Calculated properties

We ran LDA on WAsI (P-6m2) and found that its density of states at the Fermi level is 0.789 states/eV per atom.
We ran rVV10 on Mn2PBr (P3m1) (constrained to the Mn2PI lattice) and found that its density of states at the Fermi level is 0.373 states/eV per atom, its Fermi-surface average of vF is 1.789 10⁵ m/s, its spin polarization P close to the Fermi level is -15.23 % and its largest on-site spin moment is 3.488 Bohr magnetons.
When Mn2PI (P3m1) is calculated with r2SCAN, the density of states at the Fermi level is 0.215 states/eV per atom, the Fermi-surface average of vF is 1.901 10⁵ m/s and the largest on-site spin moment is 4.078 Bohr magnetons.
We ran LDA on TiMoAl6 (P4/mmm) (+2% uniaxial strain parallel to [001]) and found that its density of states at the Fermi level is 0.386 states/eV per atom and its uniaxial stress (+ tensile, − compressive) is 4.963 GPa.
We ran PBE on HfZrN (Pmn2_1) and found that its density of states at the Fermi level is 0.470 states/eV per atom.
When AgNdO2 (I41/amd) is calculated with PBE+D3(BJ)+U, the density of states at the Fermi level is 1.358 states/eV per atom, the spin polarization P close to the Fermi level is 98.37 % and the largest on-site spin moment is 2.860 Bohr magnetons.
We ran revPBE on GaAlNSb (Pmm2) and found that its density of states at the Fermi level is 0.323 states/eV per atom and its Fermi-surface average of vF is 7.652 10⁵ m/s.
When post-perovskite calcium ruthenium trioxide is calculated with r2SCAN (remark: doubtful), the density of states at the Fermi level is 0.448 states/eV per atom.